Within r²SCAN+rVV10, a gain peak (mostly the scissor of BH2 bonded to two Ge) in the infrared difference spectrum (after less before, reacting groups only, field normal to the surface, 20 cm-1 line width) of the step BH3(g) → BH2* + H* (at the two atoms of one dimer (bare Ge and bare Ge)) on clean 2×1-reconstructed Si(001) surface (2.4 nm² per periodic cell) (remark: not checked against measurements; this method's intensities are noisy on Si and Ge, and weak ones by twofold or more; the product may have lower forms) is found to have an IR intensity gained per cell (single-line equivalent at equal height) of 8.5 km/mol.